Simulation summary

Formula; Symmetry; Case; Method; Remark; ΔE_sub [eV]
1T-platinum ditelluride; -; Ca_Pt center, on 1 of 18 sublattice sites; MACE-MPA-0 (machine-learned potential); -; -0.67
Ga3Al3B2P8; R3m; N substituting for P (site 1 of 8), 1 in 24; r²SCAN; doubtful; -0.04
Rb2Sb2Al2O7; P-3m1; F_O center (5-fold site), on 1 of 14 sublattice sites; GGA-PBEsol; -; 0.09
MgVI4; R-3m; Sr_Mg center, on 1 of 4 sublattice sites; HSE06+D3(BJ); doubtful: it includes the strain energy of another functional's geometry; -1.48
Sr9CaSi6; C2/m; Sc_Sr center (4-fold site), on 1 of 18 sublattice sites; GAM; doubtful: it includes the strain energy of another functional's geometry; -0.10
Sc2TiMnSi2; P-4m2; Fe substituting for Mn, 1 in 4; r²SCAN; doubtful; 0.27
Ba2InReO6; Fm-3m; Cd substituting for In, 1 in 4; MACE-MPA-0 (machine-learned potential); -; 0.29
Al2BP2As; P3m1; Sb substituting for P (next to 1 B), 1 in 18; LDA; doubtful: it includes the strain energy of another functional's geometry; 2.12
SrCaBi6; P4/mmm; Y_Sr center, on 1 of 4 sublattice sites; r2SCAN+rVV10; -; 0.38
dichromium boride (Cr2B); I4/mcm; Cl_B center, on 1 of 8 sublattice sites; SG4; doubtful: it includes the strain energy of another functional's geometry; 4.09
Pb3Zr2TiO9; Cm; Ag substituting for Pb (7-fold site), 1 in 9; SCAN+rVV10; doubtful: it includes the strain energy of another functional's geometry; 3.39
NbW2Ge2Si4; Fmm2; Hf_Nb center, on 1 of 4 sublattice sites; r2SCAN+rVV10; doubtful: it includes the strain energy of another functional's geometry; 0.24
PdTl2; I4/mcm; Cd substituting for Pd, 1 in 8; PET-OMat-S (machine-learned potential); -; 0.68
GaAl2PSb2; P3m1; In_Al center (next to 4 Sb), on 1 of 18 sublattice sites; SevenNet-0+D3(BJ) (machine-learned potential); -; 0.30
In3Ga3B2As8; Pm; Mg_In center (site 1 of 3), on 1 of 6 sublattice sites; PET-OMat-S (machine-learned potential); -; -0.41
magnesium metasilicate perovskite; -; As_O center (4-fold site), on 1 of 24 sublattice sites; LDA; doubtful: it includes the strain energy of another functional's geometry; 11.61
HgZn3Se2Te2; R3m; Cd_Zn center (site 2 of 3), on 1 of 12 sublattice sites; r2SCAN+rVV10; doubtful: it includes the strain energy of another functional's geometry; -0.02
TiCo2Al2; R3m; Ga_Co center (next to 6 Al and 6 Co), on 1 of 14 sublattice sites; GGA-PBEsol; -; 0.45
Pd3In; Pm-3m; Sb_Pd center, on 1 of 24 sublattice sites; TM; doubtful: it includes the strain energy of another functional's geometry; -1.20
Zr2Nb3Fe; R-3m; Ru_Fe center, on 1 of 4 sublattice sites; r²SCAN; -; -1.54
Cd2Sn2P3Sb; C2; Si substituting for P (site 2 of 2), 1 in 12; GGA-PBEsol; -; 1.15
D019 WIr3; -; Y_W center, on 1 of 6 sublattice sites; HSE; -; -0.87
Ba4SbSe2Br; I4/mmm; S_Se center, on 1 of 8 sublattice sites; GGA-PBEsol; -; -0.01
Cd3Hg2Se2Te3; Cm; Bi_Te center (next to 4 Cd), on 1 of 9 sublattice sites; optB88-vdW; -; 1.94